DFT results

[DFT-r2SCAN] Cd3BeS2Se2 (space group R3m) (remark: without LO-TO splitting): highest optical phonon frequency at Γ = 592 cm⁻¹
[DFT-HSE06] SrLaO4 (space group Cm), +0.75% biaxial strain in the (100) plane: DOS within ~0.2 eV of EF = 0.442 states/eV per atom
[DFT-HSE06] TiRhAg2 intermetallic (space group I4/mmm): formation energy = -0.2 eV per atom
[DFT-PBEsol] CuAgIn intermetallic (space group Cc): V/N = 17 Å³/atom